Simulation summary

compound	space group	case	method	remark	result
Ni-W compound Ni$_{2}$W$_{3}$	Immm, No. 71	-	AM05	-	density of states within about 0.2 eV of the Fermi energy 0.709 states/eV per atom
W-Mo-Co compound WMoCo$_{6}$	P$\bar{6}$m2, No. 187	2.5 GPa	GGA-PBE	-	density of states within about 0.2 eV of the Fermi energy 0.899 states/eV per atom; spin polarisation near the Fermi level 1.43 %; largest single-site spin moment (m$_{max}$) 0.198 μ_B
ZrTiGe$_{2}$Si$_{2}$	C2, No. 5	-	optB88-vdW	-	density of states within about 0.2 eV of the Fermi energy 0.363 states/eV per atom
Ru-Rh compound Ru$_{7}$Rh$_{3}$	P$\bar{6}$m2, No. 187	-	GGA-PBEsol	-	density of states within about 0.2 eV of the Fermi energy 0.980 states/eV per atom
CoW	Pmma	-	revPBE	-	density of states within about 0.2 eV of the Fermi energy 0.844 states/eV per atom; mean carrier speed at the Fermi energy 3.787 10⁵ m/s
MoReS4	P-6m2	-	vdW-DF	-	density of states within about 0.2 eV of the Fermi energy 0.631 states/eV per atom
Pt2Mo-type VNi$_{2}$	-	(100) biaxial strain, ε$_{∥}$ = -1.5%, ε$_{⊥}$ = 0	DFT-LDA	doubtful: the average over energy may be far from the value at the Fermi level itself, and can even change the other way	density of states within about 0.2 eV of the Fermi energy 0.803 states/eV per atom
CoNiC2	P4/mmm	using the CoNiB2 cell parameters	r²SCAN	-	density of states within about 0.2 eV of the Fermi energy 0.461 states/eV per atom; mean carrier speed at the Fermi energy 5.666 10⁵ m/s; spin polarisation near the Fermi level -3.62 %; largest single-site spin moment (m$_{max}$) 0.862 μ_B
Nb$_{2}$CSn MAX phase	-	-	GGA-PBE	-	density of states within about 0.2 eV of the Fermi energy 0.451 states/eV per atom
Ti4Si3Ge	P2/m	+1.2% biaxial strain in the (001) plane	PW91	-	density of states within about 0.2 eV of the Fermi energy 0.513 states/eV per atom
Hf$_{2}$Zr$_{3}$CN$_{4}$	I4mm, No. 107	uniaxial ε_[110] = +2%, ε$_{⊥}$ = 0	revTPSS	-	density of states within about 0.2 eV of the Fermi energy 0.308 states/eV per atom
iron cobalt nitride Fe$_{2}$Co$_{2}$N	P4/mmm, No. 123	ε$_{biax}$ = -3.6% in the (001) plane	LAK	-	density of states within about 0.2 eV of the Fermi energy 0.648 states/eV per atom; spin polarisation near the Fermi level -76.80 %; largest single-site spin moment (m$_{max}$) 2.808 μ_B
PdCoGeSi	Pm	-	GGA-PBEsol	-	density of states within about 0.2 eV of the Fermi energy 0.318 states/eV per atom
Pd-In compound PdIn$_{4}$	Ccce, No. 68	-	MS2	-	density of states within about 0.2 eV of the Fermi energy 0.500 states/eV per atom
RuNiAl4	R-3m	+2% biaxial strain in the (10-10) plane	AM05	-	density of states within about 0.2 eV of the Fermi energy 0.542 states/eV per atom
Fe-Pt-Ni compound FePtNi$_{6}$	P4/mmm, No. 123	strained +2.25% in shear between [100] and [001]	GGA-PBE	-	density of states within about 0.2 eV of the Fermi energy 1.184 states/eV per atom; spin polarisation near the Fermi level -65.30 %; largest single-site spin moment (m$_{max}$) 2.899 μ_B